1. hydroxylated α-cristobalite SiO$_{2}$(101) (single silanols, 4.9 OH/nm²), C atom (in C8H19MoN2S; bonded to 3 H and C; one of 6 alike) of the adsorbed product of the step O-Mo(NtBu)2(NMe2)* + H2S → O-Mo(NtBu)2(SH)* + HNMe2 (earlier: Mo(NtBu)2(NMe2)2 binds at O-H and loses NMe2 as HNMe2), at a coverage of 0.61/nm²: PBEsol ΔSCF on r2SCAN+rVV10 geometries (remark: its lab check passed, but had no case like this; the product may have lower forms) C 1s core ionization energy (relative to the vacuum level of the surface with no adsorbate, calibrated using one experimental peak) 290.04 eV
2. clean Si(111) 2×2, adatom/rest-atom reconstructed, C atom (bonded to 3 H and C) of intact adsorbed EtOH, at a coverage of 0.65/nm²: PBEsol ΔSCF on r2SCAN+rVV10 geometries (remark: the real surface's full reconstruction is left out) C 1s core ionization energy (relative to the vacuum level of the surface with no adsorbate, calibrated using one experimental peak) 290.60 eV
3. β-Si$_{3}$N$_{4}$(0001) termination carrying 6.0 NH$_{2}$ + 6.0 NH per nm², C atom (in a molecule with no bond to the surface; bonded to 3 H and C; one of 3 alike) of intact adsorbed tBuCOOH, at a coverage of 0.67/nm²: HSE06 ΔSCF on r2SCAN+rVV10 geometries (remark: its lab check passed, but had no case like this) C 1s core ionization energy (relative to the vacuum level of the surface with no adsorbate, calibrated using one experimental peak) 288.88 eV
4. bare Ta(110), C atom (in CO; bonded to O, and to 3 Ta of the surface) of the adsorbed product of the step W(CO)5* → W(CO)4* + CO* (earlier: W(CO)6 dissociates at its bond to CO), coverage 0.81 per nm²: r2SCAN ΔSCF on r2SCAN+rVV10 geometries (remark: its lab check passed, but had no case like this; the product may have lower forms) C 1s BE (vs. E$_{F}$, one-point calibration to experiment) 283.79 eV
5. Si$_{0.5}$Ge$_{0.5}$(100) with Si–OH and Ge–H on every dimer, alternating sides along the dimer row, C atom (in C8H25HfN4; bonded to 3 H and N; C-N 1.44 Å; one of 6 alike) of reacted Hf(NMe2)4 (turned into C8H25HfN4 (with H from the slab, on O)), at a coverage of 0.82/nm²: r2SCAN ΔSCF on r2SCAN+rVV10 geometries (remark: its lab check passed, but had no case like this; one random arrangement of the alloy; other products may be lower) C 1s core ionization energy (relative to the vacuum level of the surface with no adsorbate, calibrated using one experimental peak) 290.24 eV
6. C-type (bixbyite) Y$_{2}$O$_{3}$(111) without adsorbates, C atom (bonded to H and 2 O, and to O of the surface) of intact adsorbed HCOOH, at a coverage of 0.52/nm²: HSE06 ΔSCF on r2SCAN+rVV10 geometries (remark: its lab check passed, but had no case like this; at best metastable, as a reacted form is lower) C 1s core ionization energy (relative to the vacuum level of the surface with no adsorbate, calibrated using one experimental peak) 293.61 eV
7. hydroxylated m-ZrO$_{2}$($\bar{1}$11) with 2.3 terminal OH, 2.3 bridging OH and 2.3 H$_{2}$O per nm², C atom (in C9H24HfN3; bonded to 3 H and C; one of 3 alike) of the adsorbed product of the step O-H* + Hf(NEtMe)4 → O-Hf(NEtMe)3* + HNEtMe, at a coverage of 0.75/nm²: PBEsol ΔSCF on r2SCAN+rVV10 geometries (remark: its lab check passed, but had no case like this; the product may have lower forms) C 1s core ionization energy (relative to the vacuum level of the surface with no adsorbate, calibrated using one experimental peak) 289.52 eV
8. hydroxylated wurtzite ZnO(10$\bar{1}$0) with 3.0 terminal OH, 3.0 bridging OH and 3.0 H$_{2}$O per nm², C atom (in C4H13N2Si; bonded to 3 H and N; one of 4 alike) of the adsorbed product of the step O-H* + SiH(NMe2)3 → O-SiH(NMe2)2* + HNMe2, at a coverage of 0.75/nm²: HSE06 ΔSCF on r2SCAN+rVV10 geometries (remark: its lab check passed, but had no case like this; the product may have lower forms) C 1s core ionization energy (relative to the vacuum level of the surface with no adsorbate, calibrated using one experimental peak) 290.51 eV
9. clean Rh(111) surface, C atom (in CH2O; bonded to 2 H and O, and to Rh of the surface) of the adsorbed product of the step OMe* → H2C=O* + H* (earlier: OMe is adsorbed alone), at a coverage of 1.01/nm²: RPBE ΔSCF on r2SCAN+rVV10 geometries (remark: the product may have lower forms) C 1s BE (vs. E$_{F}$, one-point calibration to experiment) 284.49 eV
10. hydroxylated anatase TiO$_{2}$(001) surface (4.7 terminal OH/nm²), C atom (in C6H16N2Ti; bonded to 3 H and N; 2.2 Å above the adsorbate-free surface's top heavy atom) of the adsorbed product of the step O-H* + O-Ti(NEtMe)3* → (O)2Ti(NEtMe)2* + HNEtMe (earlier: Ti(NEtMe)4 binds at O-H and loses NEtMe as HNEtMe), at a coverage of 0.78/nm²: PBEsol ΔSCF on r2SCAN+rVV10 geometries (remark: its lab check passed, but had no case like this; the real surface's full reconstruction is left out; the product may have lower forms) C 1s core ionization energy (relative to the vacuum level of the surface with no adsorbate, calibrated using one experimental peak) 290.49 eV
11. clean Co(0001) surface, C atom (bonded to H and 2 C, and to 2 Co of the surface; one of 2 alike) of intact adsorbed RuCp2, at a coverage of 1.19/nm²: RPBE ΔSCF on r2SCAN+rVV10 geometries (remark: its lab check passed, but had no case like this; partly dissociated, with a bond stretched by over 18%; at best metastable, as a reacted form is lower) C 1s BE (vs. E$_{F}$, one-point calibration to experiment) 284.30 eV
12. hydroxylated α-Al2O3(0001), with 15.3 bridging OH per nm², C atom (bonded to H, 2 C and La; one of 15 alike) of intact adsorbed LaCp3, coverage 0.73 per nm²: r2SCAN ΔSCF on r2SCAN+rVV10 geometries (remark: its lab check passed, but had no case like this; less sure, as electrons probably drifted into a level that the hole pulls down) C 1s core ionization energy (relative to the vacuum level of the surface with no adsorbate, calibrated using one experimental peak) 288.20 eV
13. OH-terminated amorphous HfO$_{2}$ (6.7 OH nm⁻²), C atom (in C6H16HfN2; bonded to 2 H, N and C; one of 2 alike) of the adsorbed product of the step O-H* + O-Hf(NEtMe)3* → (O)2Hf(NEtMe)2* + HNEtMe (earlier: Hf(NEtMe)4 binds at O-H and loses NEtMe as HNEtMe), at a coverage of 0.84/nm²: r2SCAN ΔSCF on r2SCAN+rVV10 geometries (remark: its lab check passed, but had no case like this; one small patch, and a learned potential made the glass; the product may have lower forms) C 1s core ionization energy (relative to the vacuum level of the surface with no adsorbate, calibrated using one experimental peak) 290.11 eV
14. bare Ge(100) in the p(2×2) buckled-dimer reconstruction, C atom (in C8H13Pt; bonded to 3 H and Pt; one of 2 alike) of reacted Pt(MeCp)Me3 (split into C8H13Pt (on Ge) and CH3 (on Ge)), at a coverage of 0.78/nm²: PBEsol ΔSCF on r2SCAN+rVV10 geometries (remark: its lab check passed, but had no case like this; other products may be lower) C 1s core ionization energy (relative to the vacuum level of the surface with no adsorbate, calibrated using one experimental peak) 288.68 eV
15. GaN(10$\bar{1}$0) (clean surface), C atom (bonded to 3 H and Pt; C-Pt 2.04 Å; one of 2 alike) of intact adsorbed Pt(MeCp)Me3, at a coverage of 1.01/nm²: PBEsol ΔSCF on r2SCAN+rVV10 geometries (remark: its lab check passed, but had no case like this; partly dissociated, with a bond stretched by over 18%; at best metastable, as a reacted form is lower) C 1s core ionization energy (relative to the vacuum level of the surface with no adsorbate, calibrated using one experimental peak) 288.99 eV
16. bare RuAl(110), C atom (bonded to 2 H, C and Ru, and to Ru of the surface) of intact adsorbed (2,4-dimethylpentadienyl)(ethylcyclopentadienyl)ruthenium, coverage 1.00 per nm²: PBEsol ΔSCF on r2SCAN+rVV10 geometries (remark: its lab check passed, but had no case like this; partly dissociated, with a bond stretched by over 18%) C 1s BE (vs. E$_{F}$, one-point calibration to experiment) 284.37 eV